Relaxed structures from a DFT study of interstitial Cu at the P core of the 90° Shockley partial in InP (F-43m)

They can include metastable forms and reference structures, such as a clean host or a free molecule. Learned potentials proposed many of the starting structures, and made any amorphous part.

The defect in the dipole's cell (CuIn288P288, charge +1), relaxed in r2SCAN:
577
Lattice="20.4103 -20.5032 0.021 22.9027 20.5032 -0.0398 0 0 16.707" pbc="T T T"
P 11.418 -10.664 0.021
P 21.134 -7.264 0.001
P 28.276 -7.276 0.003
In 8.953 -6.364 0.015
In 23.539 -6.4 0
P 37.667 -3.934 -0.01
P 8.852 -3.809 0.013
P 23.689 -3.838 -0.005
In 3.963 -2.978 0.004
In 18.929 -2.985 -0.004
In 26.086 -2.953 -0.007
In 1.107 0.426 0
In 8.184 0.404 0.033
P 36.875 2.932 -0.012
P 22.074 2.989 -0.012
In 17.379 3.896 -0.006
In 24.487 3.867 -0.014
P 17.445 6.441 0.004
P 24.601 6.421 -0.007
P 31.884 6.366 0.039
In 19.836 7.279 -0.005
In 27.021 7.269 -0.001
In 34.308 7.258 -0.007
P 12.651 9.795 -0.011
P 19.846 9.831 0.003
P 27.055 9.828 -0.007
In 15.053 10.609 0.036
In 22.242 10.692 -0.01
In 29.474 10.689 0.007
P 22.186 13.25 -0.016
P 29.442 13.25 -0.016
In 17.408 14.022 -0.001
In 24.591 14.105 -0.023
In 30.666 -6.491 0.087
P 3.53 -0.441 0.064
In 31.865 3.79 0.115
P 15.022 13.163 0.114
In 14.546 0.593 0.194
In 33.205 -3.027 0.338
P 33.95 -0.577 0.919
In 12.055 0.594 1.461
P 36.021 -0.619 1.752
P 12.755 -3.717 1.927
In 12.674 -6.294 2.028
P 30.069 -0.514 1.996
In 25.384 0.45 1.993
In 40.848 0.449 2.037
P 11.425 3.039 2.01
In 6.753 3.891 2.03
In 13.787 3.939 2.045
In 9.062 7.271 2.03
P 20.827 16.641 2.049
In 23.219 17.51 2.043
P 22.838 20.056 2.044
P 17.621 -17.507 2.087
In 20.034 -16.649 2.092
P 19.91 -14.096 2.091
P 27.079 -14.063 2.065
In 15.032 -13.263 2.097
In 22.317 -13.245 2.09
P 15.036 -10.685 2.092
P 22.281 -10.687 2.087
P 29.445 -10.685 2.079
In 31.855 -9.918 2.097
In 10.216 -9.758 2.115
In 17.463 -9.823 2.093
In 24.678 -9.828 2.09
P 31.86 -7.374 2.119
P 17.517 -7.256 2.098
P 24.711 -7.271 2.086
P 10.233 -7.173 2.101
In 19.941 -6.404 2.092
In 27.104 -6.43 2.096
P 27.228 -3.872 2.065
P 5.221 -3.815 2.104
P 20.099 -3.844 2.096
In 36.523 -3.133 2.109
In 22.519 -2.966 2.081
In 29.616 -3.049 2.092
In 7.646 -2.914 2.139
In 15.281 -2.927 2.058
P 15.908 -0.44 2.115
P 22.948 -0.427 2.057
In 4.782 0.429 2.129
In 18.28 0.424 2.106
P 4.389 2.975 2.069
P 18.509 2.981 2.082
P 25.71 2.994 2.062
In 35.549 3.725 2.078
In 28.161 3.829 2.074
In 20.9 3.853 2.082
P 35.508 6.32 2.067
P 21.008 6.41 2.085
P 28.245 6.394 2.081
P 13.841 6.477 2.079
In 30.677 7.246 2.132
In 16.249 7.254 2.094
In 23.407 7.28 2.084
P 16.25 9.802 2.12
P 23.439 9.839 2.082
P 30.707 9.825 2.095
In 18.642 10.658 2.093
In 25.85 10.699 2.081
P 18.591 13.212 2.097
P 25.813 13.26 2.07
In 20.977 14.086 2.075
In 28.23 14.13 2.075
In 34.234 -6.533 2.235
P 7.235 -0.376 2.251
P 33.033 2.895 2.253
P 34.175 -3.997 2.429
In 32.356 0.434 2.669
P 12.32 -0.418 3.853
In 28.836 0.42 4.031
In 37.1 0.438 4.001
P 13.861 -7.181 4.15
In 11.645 -2.883 4.086
P 26.452 -0.442 4.126
P 39.569 -0.438 4.057
In 1.133 0.433 4.149
P 14.924 2.972 4.117
P 36.851 2.976 4.149
P 7.874 3.103 4.14
In 39.293 3.844 4.129
In 10.265 3.933 4.11
P 10.256 6.478 4.119
P 24.433 16.648 4.137
In 19.645 17.527 4.133
P 21.225 -17.52 4.179
In 23.626 -16.664 4.182
P 16.276 -14.102 4.178
P 23.503 -14.109 4.178
In 25.898 -13.258 4.172
In 18.698 -13.246 4.178
P 11.422 -10.677 4.193
P 18.675 -10.686 4.176
P 25.85 -10.703 4.174
In 28.244 -9.881 4.172
In 13.835 -9.764 4.171
In 21.088 -9.832 4.176
P 21.138 -7.273 4.174
P 28.246 -7.336 4.177
In 30.653 -6.598 4.202
In 16.311 -6.363 4.182
In 23.538 -6.404 4.173
In 9.032 -6.234 4.192
P 30.651 -4.074 4.159
P 37.709 -3.905 4.205
P 16.434 -3.8 4.189
P 23.692 -3.848 4.163
P 9.066 -3.629 4.197
In 3.936 -2.99 4.181
In 18.9 -2.965 4.179
In 26.095 -2.986 4.16
P 3.535 -0.448 4.173
P 19.365 -0.434 4.234
In 14.716 0.399 4.191
In 21.793 0.437 4.177
P 29.361 2.939 4.178
P 22.089 2.987 4.164
In 17.312 3.827 4.162
In 24.504 3.858 4.155
P 17.411 6.387 4.181
P 24.619 6.419 4.164
P 31.88 6.358 4.244
In 19.805 7.246 4.172
In 34.312 7.242 4.162
In 12.653 7.278 4.169
In 27.036 7.282 4.166
P 12.644 9.821 4.178
P 19.831 9.803 4.177
P 27.082 9.85 4.164
In 15.053 10.608 4.213
In 22.226 10.676 4.17
In 29.503 10.737 4.174
P 22.177 13.234 4.163
P 29.51 13.317 4.157
In 17.401 14.042 4.19
In 24.58 14.094 4.156
In 31.849 3.784 4.334
P 15.032 13.151 4.27
In 8.358 0.584 4.379
In 32.93 -3.117 4.502
P 32.255 -0.633 5.134
In 10.844 0.586 5.65
P 30.176 -0.633 5.951
P 36.123 -0.499 6.137
In 40.824 0.435 6.147
In 29.582 -3.125 6.234
In 25.363 0.46 6.244
P 11.431 3.036 6.174
In 20.89 3.839 6.248
In 13.822 3.851 6.221
In 28.131 3.851 6.241
P 13.837 6.409 6.237
In 9.063 7.267 6.22
P 25.804 13.243 6.242
In 20.977 14.093 6.247
In 28.219 14.107 6.239
P 20.836 16.652 6.224
In 23.226 17.523 6.225
P 22.85 20.072 6.193
P 17.6 -17.517 6.261
In 20.02 -16.661 6.266
P 19.9 -14.104 6.269
P 27.079 -14.07 6.273
In 22.309 -13.254 6.267
In 15.074 -13.218 6.267
P 15.053 -10.653 6.255
P 22.274 -10.694 6.266
P 29.448 -10.686 6.26
In 31.851 -9.888 6.288
In 10.219 -9.763 6.28
In 17.479 -9.812 6.263
In 24.671 -9.834 6.258
P 17.53 -7.253 6.255
P 24.703 -7.279 6.263
P 31.849 -7.344 6.301
P 10.232 -7.177 6.277
In 27.101 -6.454 6.265
In 19.952 -6.403 6.261
In 12.672 -6.297 6.262
P 27.194 -3.9 6.26
P 5.199 -3.844 6.261
P 20.112 -3.848 6.254
P 12.742 -3.714 6.268
In 22.535 -2.976 6.257
In 36.511 -3.045 6.273
In 7.612 -2.921 6.262
In 15.248 -2.911 6.299
P 6.99 -0.434 6.313
P 22.96 -0.439 6.261
In 4.621 0.422 6.296
In 18.121 0.43 6.307
P 4.379 2.98 6.256
P 18.486 2.976 6.254
P 25.693 3.002 6.252
In 6.754 3.882 6.256
In 35.641 3.853 6.279
P 21.002 6.399 6.257
P 28.236 6.41 6.261
P 35.558 6.41 6.253
In 16.231 7.24 6.27
In 23.405 7.267 6.25
In 30.663 7.273 6.307
P 16.244 9.792 6.297
P 23.436 9.827 6.254
P 30.702 9.844 6.27
In 18.638 10.644 6.265
In 25.847 10.684 6.251
P 18.597 13.197 6.266
In 34.239 -6.532 6.37
P 15.661 -0.374 6.416
P 33.22 2.946 6.431
P 34.196 -3.988 6.489
In 33.849 0.476 6.822
P 10.574 -0.435 8.028
In 29.127 0.435 8.194
In 37.364 0.409 8.168
In 25.891 -13.207 8.345
P 25.869 -10.656 8.348
In 28.271 -9.828 8.342
P 13.895 -7.227 8.327
In 16.335 -6.393 8.349
P 37.697 -3.932 8.346
P 16.486 -3.84 8.343
In 18.93 -2.985 8.347
In 26.108 -2.96 8.345
In 11.27 -2.903 8.258
P 19.367 -0.452 8.343
P 39.746 -0.454 8.278
P 26.646 -0.434 8.261
In 21.769 0.441 8.327
P 36.879 2.938 8.345
P 7.931 2.979 8.321
P 22.074 2.989 8.341
P 29.394 2.974 8.312
P 15.002 3.107 8.335
In 10.292 3.887 8.273
In 17.378 3.897 8.347
In 24.489 3.866 8.337
In 39.295 3.856 8.323
P 10.254 6.437 8.3
P 24.602 6.42 8.345
In 12.655 7.237 8.323
In 19.835 7.279 8.348
In 27.021 7.267 8.349
In 34.308 7.258 8.346
P 12.652 9.783 8.335
P 27.055 9.827 8.345
In 22.241 10.693 8.343
P 29.441 13.25 8.337
P 22.187 13.25 8.336
In 17.398 14.023 8.348
In 24.592 14.105 8.331
P 24.453 16.661 8.315
In 19.644 17.495 8.319
P 21.215 -17.523 8.356
In 23.614 -16.661 8.36
P 16.28 -14.09 8.36
P 23.508 -14.101 8.356
In 18.701 -13.237 8.359
P 11.418 -10.664 8.375
P 18.673 -10.676 8.356
In 13.844 -9.796 8.351
In 21.087 -9.824 8.354
P 21.135 -7.263 8.354
P 28.301 -7.271 8.352
In 8.952 -6.364 8.368
In 23.541 -6.4 8.351
In 30.696 -6.435 8.365
P 30.787 -3.869 8.363
P 8.851 -3.81 8.366
P 23.703 -3.838 8.351
In 3.964 -2.978 8.359
P 3.53 -0.442 8.419
In 1.107 0.426 8.356
In 8.183 0.403 8.386
P 17.444 6.441 8.356
P 31.884 6.366 8.391
P 19.845 9.83 8.355
In 15.044 10.619 8.384
In 29.474 10.689 8.36
P 15.01 13.172 8.441
In 14.545 0.593 8.548
In 31.866 3.79 8.463
In 33.186 -3.077 8.634
P 33.934 -0.612 9.254
In 12.055 0.593 9.815
P 36.006 -0.624 10.096
P 12.754 -3.716 10.28
In 25.385 0.45 10.342
P 17.622 -17.507 10.442
In 20.035 -16.649 10.446
P 19.91 -14.095 10.444
P 27.079 -14.064 10.418
In 22.317 -13.244 10.442
P 15.036 -10.684 10.445
P 22.282 -10.686 10.44
P 29.445 -10.686 10.426
In 31.855 -9.918 10.43
In 17.463 -9.822 10.447
In 24.679 -9.827 10.438
P 31.855 -7.374 10.425
P 24.714 -7.269 10.438
In 19.942 -6.404 10.444
In 27.108 -6.427 10.427
In 12.674 -6.294 10.382
P 27.235 -3.869 10.438
P 20.099 -3.844 10.448
In 36.526 -3.133 10.442
In 22.519 -2.966 10.428
In 29.624 -3.038 10.443
In 15.281 -2.927 10.41
P 30.058 -0.5 10.366
P 22.949 -0.427 10.41
In 40.847 0.449 10.391
P 4.389 2.975 10.422
P 11.425 3.039 10.365
P 18.509 2.981 10.435
P 25.71 2.994 10.414
In 35.552 3.728 10.432
In 28.161 3.832 10.421
In 6.753 3.891 10.383
In 13.787 3.939 10.4
In 20.9 3.853 10.435
P 35.509 6.321 10.421
P 21.008 6.409 10.438
P 28.245 6.396 10.433
P 13.842 6.475 10.434
In 9.061 7.271 10.379
In 16.249 7.255 10.445
In 23.407 7.28 10.436
P 23.44 9.839 10.434
P 30.707 9.825 10.448
In 18.642 10.656 10.445
In 25.85 10.699 10.433
P 18.592 13.21 10.442
P 25.814 13.259 10.424
In 20.979 14.085 10.427
In 28.23 14.129 10.429
P 20.832 16.641 10.412
In 23.223 17.511 10.403
P 22.837 20.056 10.399
In 15.032 -13.262 10.45
In 10.216 -9.757 10.468
P 17.517 -7.256 10.451
P 10.232 -7.173 10.454
P 5.221 -3.815 10.459
In 7.646 -2.914 10.493
P 15.908 -0.44 10.469
In 4.782 0.429 10.483
In 18.28 0.424 10.458
In 30.677 7.246 10.484
P 16.25 9.803 10.465
In 34.23 -6.546 10.571
P 7.235 -0.376 10.605
P 33.036 2.898 10.603
P 34.176 -4.006 10.749
In 32.356 0.44 10.989
P 12.32 -0.418 12.207
In 37.086 0.428 12.348
In 11.645 -2.883 12.44
P 39.56 -0.439 12.409
In 28.824 0.443 12.384
P 21.225 -17.521 12.533
In 23.627 -16.664 12.535
P 16.275 -14.105 12.532
P 23.502 -14.11 12.531
In 25.897 -13.26 12.523
In 18.697 -13.247 12.531
P 11.422 -10.676 12.547
P 18.675 -10.688 12.53
P 25.845 -10.705 12.526
In 28.239 -9.889 12.514
In 13.835 -9.763 12.524
In 21.087 -9.833 12.528
P 21.137 -7.274 12.527
P 28.223 -7.342 12.526
P 13.861 -7.18 12.503
In 30.628 -6.645 12.487
In 16.311 -6.363 12.535
In 23.538 -6.404 12.523
In 9.032 -6.233 12.546
P 16.433 -3.8 12.542
P 23.68 -3.847 12.517
In 3.938 -2.99 12.537
In 18.898 -2.964 12.529
In 26.075 -2.978 12.508
P 3.536 -0.448 12.527
P 26.447 -0.436 12.482
In 1.133 0.432 12.502
In 14.717 0.399 12.546
In 21.792 0.437 12.529
P 14.924 2.973 12.472
P 22.089 2.988 12.517
P 29.356 2.956 12.533
P 36.848 2.969 12.504
P 7.875 3.105 12.493
In 17.313 3.827 12.515
In 39.29 3.84 12.483
In 10.266 3.935 12.463
In 24.504 3.859 12.506
P 17.411 6.387 12.533
P 24.618 6.42 12.517
P 10.256 6.481 12.471
In 19.806 7.245 12.525
In 34.312 7.243 12.516
In 12.653 7.281 12.521
In 27.036 7.284 12.518
P 12.645 9.831 12.52
P 19.832 9.803 12.529
P 27.082 9.851 12.517
In 22.228 10.675 12.523
In 29.504 10.737 12.527
P 22.177 13.233 12.515
P 29.511 13.317 12.511
In 17.413 14.038 12.537
In 24.58 14.093 12.509
P 24.435 16.648 12.494
In 19.635 17.526 12.489
P 30.667 -4.087 12.554
P 37.693 -3.91 12.551
P 9.066 -3.628 12.551
P 19.365 -0.434 12.587
P 31.88 6.359 12.597
In 15.062 10.597 12.563
P 15.042 13.143 12.601
In 8.359 0.586 12.733
In 31.848 3.784 12.684
In 32.963 -3.036 12.775
P 32.258 -0.604 13.48
In 10.845 0.587 14.004
P 30.18 -0.603 14.301
P 36.11 -0.512 14.489
In 40.821 0.434 14.498
P 11.431 3.038 14.527
P 22.847 20.071 14.545
P 17.599 -17.519 14.614
In 20.019 -16.662 14.619
P 19.899 -14.105 14.622
P 27.08 -14.067 14.626
In 22.309 -13.254 14.62
In 15.074 -13.218 14.621
P 15.053 -10.654 14.608
P 22.273 -10.694 14.62
P 29.439 -10.678 14.613
In 31.849 -9.929 14.638
In 10.219 -9.762 14.634
In 17.479 -9.813 14.616
In 24.67 -9.834 14.612
P 17.529 -7.254 14.609
P 24.7 -7.278 14.616
P 10.233 -7.177 14.631
In 27.095 -6.452 14.616
In 19.951 -6.404 14.614
In 12.672 -6.297 14.616
P 27.168 -3.898 14.613
P 5.201 -3.844 14.615
P 20.105 -3.848 14.607
P 12.743 -3.714 14.621
In 29.52 -3.06 14.574
In 36.491 -3.058 14.615
In 22.523 -2.974 14.61
In 7.613 -2.92 14.616
P 22.955 -0.438 14.615
In 4.622 0.423 14.649
In 25.356 0.466 14.598
P 4.38 2.982 14.61
P 18.486 2.976 14.608
P 25.69 3.006 14.606
In 20.891 3.839 14.601
In 6.755 3.883 14.609
In 13.821 3.853 14.575
In 28.126 3.861 14.597
In 35.64 3.854 14.631
P 13.836 6.414 14.591
P 21.003 6.399 14.611
P 28.234 6.418 14.615
P 35.557 6.41 14.607
In 16.233 7.236 14.623
In 9.064 7.267 14.573
In 23.405 7.267 14.604
P 23.436 9.826 14.608
P 30.703 9.844 14.623
In 18.642 10.642 14.619
In 25.848 10.683 14.605
P 18.597 13.195 14.619
P 25.804 13.242 14.596
In 20.979 14.091 14.601
In 28.219 14.107 14.593
P 20.828 16.65 14.577
In 23.22 17.522 14.579
P 31.846 -7.327 14.651
In 34.302 -6.587 14.728
Cu 31.836 -4.921 14.669
In 15.249 -2.911 14.653
P 6.991 -0.433 14.667
In 18.121 0.43 14.66
In 30.664 7.273 14.66
P 16.247 9.79 14.652
P 15.661 -0.375 14.769
P 33.217 2.951 14.786
P 34.124 -3.998 14.854
In 33.852 0.488 15.186
P 10.574 -0.435 16.381
In 37.365 0.402 16.518
In 11.271 -2.903 16.612
P 39.746 -0.456 16.63
P 26.641 -0.431 16.613
In 29.118 0.447 16.56
In 10.292 3.89 16.627
P 21.215 -17.523 16.709
In 23.613 -16.662 16.713
P 16.278 -14.092 16.713
P 23.506 -14.102 16.709
In 18.7 -13.238 16.713
In 25.889 -13.21 16.7
P 18.673 -10.677 16.71
P 25.864 -10.658 16.702
In 13.844 -9.796 16.704
In 21.086 -9.825 16.708
In 28.266 -9.838 16.706
P 13.895 -7.228 16.68
In 16.334 -6.394 16.702
P 30.814 -3.869 16.669
P 16.485 -3.841 16.698
P 19.366 -0.452 16.697
In 21.767 0.442 16.682
P 7.932 2.981 16.675
P 29.391 2.981 16.665
P 15.003 3.107 16.687
In 39.292 3.853 16.676
P 10.253 6.441 16.654
In 12.655 7.241 16.677
P 24.452 16.66 16.666
In 19.625 17.492 16.666
